## monolayer SnS in the SnS-type structure, at +4% strain along the armchair axis with the other axis held, in a form with no polar shift, on the polar form's lattice
LDA results
remark: not checked against measurements
energy relative to the polar phase: 23.80 meV per 4-atom cell

## SnS-structured monolayer GeSe, at +4% biaxial strain, in a form with no polar shift, on the polar form's lattice
HSE06 on r2SCAN+rVV10 geometries results
remark: not checked against measurements
energy relative to the polar phase: 702.68 meV per 4-atom cell

## SnS-structured monolayer SnSe, at +2% strain along the armchair axis with the other axis held, in a form with the polar displacement turned along the zigzag axis, on the polar form's lattice
GGA-PBEsol results
remark: not checked against measurements
energy relative to the polar phase: 3.42 meV per 4-atom cell

## SnS-structured monolayer GeS, at +2% strain along the armchair axis with the other axis held, in a form with the cell's two metals shifted opposite ways, on the polar form's lattice
r2SCAN+rVV10 results
remark: not checked against measurements
energy relative to the polar phase: 255.30 meV per 4-atom cell

## SnS-structured monolayer SnTe, at -1% biaxial strain, in a form with the polar displacement turned along the zigzag axis, on the polar form's lattice
r²SCAN results
remark: not checked against measurements
energy relative to the polar phase: 19.96 meV per 4-atom cell